At the MS1 level, MoPb2S4Se2 [P-3m1, no. 164] shows a calculated E_gap of 0.0 eV.